First-principles data

According to ωB97M-V/C-PCM//B3LYP-D4, the aqueous cleavage of the Ge-Si bond of Ge(SiH3)(OH)2-SiH3 (a cluster model of SiGe) by HF (3 further explicit waters, etchant at 1 mol/L, associative path) (remark: this method missed its lab check; the change with temperature is unreliable; ωB97M-V's barriers for Ge and SiGe are far above those from measured etch rates) has a log10 of the Eyring rate constant per bond (s⁻¹) at 80 °C and 1 M etchant of -11.4.

At the ωB97M-V/C-PCM//B3LYP-D4 level, the aqueous cleavage of the Sn-O bond of Sn(OH)3-OSn(OH)2CH3 (a cluster model of a tin-oxo resist) by H2O2 (keeping its O-O bond) (3 additional explicit H₂O, etchant at 1 mol L⁻¹, path starting with binding of the new group at the metal center) (remark: this method missed its lab check; the change with temperature is unreliable; rough, as its top isn't a saddle; the metal has fewer neighbors than in many solids, so may react far more easily than its film; the metal may hold too few waters; ωB97M-V's barriers on metals are below measured ones; forms with a further bridge, which can be much lower, were left out) shows a log10 of the Eyring rate constant per bond (s⁻¹) at 80 °C and 1 M etchant of 2.4.

At the PBE0-D3(BJ)/SMD//B3LYP-D4 level, the attack of OH⁻, accompanied by N(CH<sub>3</sub>)<sub>4</sub>⁺, that cleaves the Si–O bond of Si(OSiH<sub>3</sub>)(OH)<sub>2</sub>-OSiH<sub>3</sub> (a molecular model of SiO<sub>2</sub>) in water (3 additional explicit water molecules, 1 M preassociated etchant, associative pathway) (remark: this method missed its lab check; the change with temperature is unreliable) shows a log10(k<sub>Eyring</sub>/s⁻¹) per bond at 80 °C with 1 mol/L pre-associated etchant of 3.2.

At the r2SCAN-D4/SMD//B3LYP-D4 level, the aqueous cleavage of the Si-Br bond of Si(SiH3)3-Br (a cluster model of silicon after a halogen's etch) by water (helped by NH4⁺) (3 additional explicit H₂O, etchant at 1 mol L⁻¹, associative reaction path) (remark: this method missed its lab check; the change with temperature is unreliable) shows a log10 of the Eyring rate constant per bond (s⁻¹) at 80 °C and 1 M etchant of 5.5.

At the LC-ωPBE-D3(BJ)/SMD//B3LYP-D4 level, the aqueous cleavage of the Si-O bond of Si(OH)3-OSi(OH)3 (a cluster model of SiO2) by F⁻ with NH4⁺ (3 further explicit waters, etchant at 1 mol/L, its parts already together, associative path) (remark: this method missed its lab check; the change with temperature is unreliable) shows a log10(k<sub>Eyring</sub>/s⁻¹) per bond at 80 °C with 1 mol/L pre-associated etchant of 2.9.

According to LC-ωPBE-D3(BJ)/SMD//B3LYP-D4, Zr-N scission by HCl at an oxidized Zr nitride surface (aqueous, cluster model Zr(OH)<sub>3</sub>-NH<sub>2</sub>) (1 M pre-complexed etchant, +3 explicit H2O, new metal-ligand bond forms first) (remark: this method missed its lab check; the change with temperature is unreliable; the metal has fewer neighbors than in many solids, so may react far more easily than its film; the metal may hold too few waters; ωB97M-V's barriers on metals are below measured ones) has a log10(k<sub>Eyring</sub>/s⁻¹) per bond at 80 °C with 1 mol/L pre-associated etchant of 4.2.

According to LC-ωPBE-D3(BJ)/SMD//B3LYP-D4, the reaction of Si(OH)<sub>3</sub>-SiH<sub>3</sub> (a silicon cluster model) with H<sub>3</sub>O⁺ in water that hydrolyzes the Si–Si bond (3 additional explicit H₂O, etchant at 1 mol L⁻¹, associative reaction path) (remark: this method missed its lab check; the change with temperature is unreliable; probably too high, as the hydronium must stay beside the bond) has a log10 of the Eyring rate constant per bond (s⁻¹) at 80 °C and 1 M etchant of -11.8 and a log10 of the Eyring rate constant per bond (s⁻¹) at 160 °C and 1 M etchant of -9.1.

According to PBE0-D3(BJ)/SMD//B3LYP-D4, Sn–O bond cleavage in Sn(OH)<sub>2</sub>F-OSn(OH)<sub>3</sub> (a cluster model of SnO<sub>2</sub>) by HF together with H<sub>3</sub>O⁺ in aqueous solution (1 M pre-complexed etchant, +3 explicit H2O, new metal-ligand bond forms first) (remark: this method missed its lab check; the change with temperature is unreliable; the metal has fewer neighbors than in many solids, so may react far more easily than its film; the metal may hold too few waters; ωB97M-V's barriers on metals are below measured ones; forms with a further bridge, which can be much lower, were left out) has a log10(k<sub>Eyring</sub>/s⁻¹) per bond at 80 °C with 1 mol/L pre-associated etchant of 3.8.

According to r2SCAN-D4/SMD//B3LYP-D4, the aqueous cleavage of the Si-N bond of Si(OH)3-NHBH2 (a cluster model of SiBN) by water (3 further explicit waters, in pure water, associative path) (remark: this method missed its lab check; the change with temperature is unreliable; ωB97M-V's Si-N barriers are far below those from measured etch rates) has a log10 of the per-bond transition state theory rate in s⁻¹ at 80 °C in pure H2O of -2.7 and a log10 of the per-bond transition state theory rate in s⁻¹ at 160 °C in pure H2O of -1.5.

At the DLPNO-CCSD(T)/CBS//B3LYP-D4 plus ωB97M-V/SMD solvation level, the aqueous Si(OH)F<sub>2</sub>-OSiH<sub>3</sub> + F⁻ reaction (Si–O cleavage, SiO<sub>2</sub> cluster model) (1 further explicit water, etchant at 1 mol/L, associative path) (remark: this method missed its lab check; the change with temperature is unreliable; with so few waters the separated reactants lie too high, so the etchant seems too reactive) shows a log10 of the Eyring rate constant per bond (s⁻¹) at 80 °C and 1 M etchant of 1.2.

At the LC-ωPBE-D3(BJ)/SMD//B3LYP-D4 level, the aqueous Si-Si cleavage reaction between H<sub>3</sub>PO<sub>4</sub> and the Si(SiH<sub>3</sub>)(OH)<sub>2</sub>-SiH<sub>3</sub> cluster model of silicon (1 M etchant, +3 explicit H2O, direct reaction, no adduct formed) (remark: this method missed its lab check; the change with temperature is unreliable) shows a log10 of the Eyring rate constant per bond (s⁻¹) at 80 °C and 1 M etchant of -4.7 and a log10 of the Eyring rate constant per bond (s⁻¹) at 160 °C and 1 M etchant of -3.5.

At the LC-ωPBE-D3(BJ)/SMD//B3LYP-D4 level, the aqueous cleavage of the Si-N bond of Si(OH)2-NH in the ring Si(OH)2NH(SiH2NH)2 (a cluster model of silicon nitride) by F⁻ (3 additional explicit H₂O, etchant at 1 mol L⁻¹, associative reaction path) (remark: this method missed its lab check; the change with temperature is unreliable; ωB97M-V's Si-N barriers are far below those from measured etch rates) shows a log10 of the Eyring rate constant per bond (s⁻¹) at 80 °C and 1 M etchant of 0.3.

According to PBE0-D3(BJ)/SMD//B3LYP-D4, OH⁻ attack on a SiF<sub>3</sub>-OSi(OSiH<sub>3</sub>)<sub>3</sub> cluster representing SiO<sub>2</sub> with Si–O bond rupture in aqueous medium (3 additional explicit H₂O, etchant at 1 mol L⁻¹, associative reaction path) (remark: this method missed its lab check; the change with temperature is unreliable) has a log10 of the Eyring rate constant per bond (s⁻¹) at 80 °C and 1 M etchant of 2.4.

At the ωB97M-V/C-PCM//B3LYP-D4 level, the aqueous cleavage of the Ge-Ge bond of GeH(SiH3)2-GeH3 (a cluster model of SiGe) by HF2⁻ (3 further explicit waters, etchant at 1 mol/L, direct path with no adduct) (remark: this method missed its lab check; the change with temperature is unreliable; ωB97M-V's barriers for Ge and SiGe are far above those from measured etch rates) shows a log10 of the Eyring rate constant per bond (s⁻¹) at 80 °C and 1 M etchant of -12.5.

At the DLPNO-CCSD(T)/CBS//B3LYP-D4 plus ωB97M-V/SMD solvation level, aqueous-phase oxidation by the HO<sub>2</sub>⁻ anion of the Ge–H bond in SiGe modeled as a GeH(SiH<sub>3</sub>)(OH)–H cluster (3 additional explicit water molecules, 1 M etchant, stepwise oxidation) (remark: this method missed its lab check; the change with temperature is unreliable; ωB97M-V's barriers for Ge and SiGe are far above those from measured etch rates) shows a log10 of the Eyring rate constant per bond (s⁻¹) at 80 °C and 1 M etchant of -4.3.

At the ωB97M-V/C-PCM//B3LYP-D4 level, the oxidative attack of Br<sub>2</sub> on the Ga–As bond of the GaCl<sub>2</sub>(H<sub>2</sub>O)–AsH<sub>2</sub> cluster model of GaAs in water (3 additional explicit water molecules, 1 M etchant, stepwise oxidation) (remark: this method missed its lab check; the change with temperature is unreliable; the metal has fewer neighbors than in many solids, so may react far more easily than its film; the metal may hold too few waters; ωB97M-V's barriers on metals are below measured ones) shows a log10 of the Eyring rate constant per bond (s⁻¹) at 80 °C and 1 M etchant of -1.8.

According to ωB97M-V/C-PCM//B3LYP-D4, the splitting of the Ge–H bond in Ge(GeH<sub>3</sub>)<sub>2</sub>(OH)–H (a cluster mimicking Ge) on reaction with HF under aqueous conditions (1 M etchant, +3 explicit H2O, direct reaction, no adduct formed) (remark: this method missed its lab check; the change with temperature is unreliable; ωB97M-V's barriers for Ge and SiGe are far above those from measured etch rates) has a log10 of the Eyring rate constant per bond (s⁻¹) at 80 °C and 1 M etchant of -7.7.

According to PBE0-D3(BJ)/SMD//B3LYP-D4, the aqueous cleavage of the Si-Si bond of SiF-Si across the dimer of a nine-atom cage cut from Si(100) and capped with H (a cluster model of silicon) by water (neat H₂O, direct path not via an adduct, 3 added explicit H₂O) (remark: this method missed its lab check; the change with temperature is unreliable; a lower path may exist) has a log10 of the per-bond transition state theory rate in s⁻¹ at 80 °C in pure H2O of -1.3 and a log10 of the per-bond transition state theory rate in s⁻¹ at 160 °C in pure H2O of -0.3.

At the PBE0-D3(BJ)/SMD//B3LYP-D4 level, the aqueous cleavage of the Si-O bond of Si(CH2NH2)(OH)2-OSiH3 (a cluster model of a low-k film or a silane's monolayer) by OH⁻ (3 additional explicit H₂O, etchant at 1 mol L⁻¹, associative reaction path) (remark: this method missed its lab check; the change with temperature is unreliable) shows a log10 of the Eyring rate constant per bond (s⁻¹) at 80 °C and 1 M etchant of 3.1.

According to ωB97M-V/C-PCM//B3LYP-D4, the aqueous reaction Si(NHSiH<sub>3</sub>)<sub>2</sub>(OH)-NHSiH<sub>3</sub> + H<sub>2</sub>PO<sub>4</sub>⁻ (Si–N scission, SiN_x cluster model) (3 additional explicit H₂O, etchant at 1 mol L⁻¹, associative reaction path) (remark: this method missed its lab check; the change with temperature is unreliable; ωB97M-V's Si-N barriers are far below those from measured etch rates) has a log10 of the Eyring rate constant per bond (s⁻¹) at 80 °C and 1 M etchant of 3.0 and a log10 of the Eyring rate constant per bond (s⁻¹) at 160 °C and 1 M etchant of 2.9.

At the ωB97M-V/C-PCM//B3LYP-D4 level, Si–N bond rupture upon HF attack on the silicon nitride model compound Si(NH<sub>2</sub>)<sub>3</sub>-NHSiF<sub>3</sub> in aqueous media (3 additional explicit H₂O, etchant at 1 mol L⁻¹, associative reaction path) (remark: this method missed its lab check; the change with temperature is unreliable; probably overstates the barrier, as another protonated group would leave first; ωB97M-V's Si-N barriers are far below those from measured etch rates) shows a log10 of the Eyring rate constant per bond (s⁻¹) at 80 °C and 1 M etchant of 0.1.

At the ωB97M-V/C-PCM//B3LYP-D4 level, the breaking of the Si-O bond in a cluster model of SiO<sub>2</sub>, SiF<sub>3</sub>-OSiF<sub>3</sub>, on reaction with HF in the aqueous phase (3 additional explicit H₂O, etchant at 1 mol L⁻¹, associative reaction path) (remark: this method missed its lab check; the change with temperature is unreliable) shows a log10 of the Eyring rate constant per bond (s⁻¹) at 80 °C and 1 M etchant of 7.1.

At the LC-ωPBE-D3(BJ)/SMD//B3LYP-D4 level, the aqueous cleavage of the Si-N bond of Si(NH2)3-NHSiF3 (a cluster model of silicon nitride) by H3PO4 (3 further explicit waters, etchant at 1 mol/L, associative path) (remark: this method missed its lab check; the change with temperature is unreliable; probably overstates the barrier, as another protonated group would leave first; ωB97M-V's Si-N barriers are far below those from measured etch rates) shows a log10 of the Eyring rate constant per bond (s⁻¹) at 80 °C and 1 M etchant of -6.6 and a log10 of the Eyring rate constant per bond (s⁻¹) at 160 °C and 1 M etchant of -3.1.

According to r2SCAN-D4/SMD//B3LYP-D4, Si(OSiH<sub>3</sub>)<sub>2</sub>Cl–OSiH<sub>3</sub> + H2O (aqueous Si–O cleavage, SiO<sub>2</sub> cluster model) (associative mechanism, in pure water, 3 extra water molecules treated explicitly) (remark: this method missed its lab check; the change with temperature is unreliable) has a log10 of the per-bond transition state theory rate in s⁻¹ at 80 °C in pure H2O of 2.6 and a log10 of the per-bond transition state theory rate in s⁻¹ at 160 °C in pure H2O of 2.7.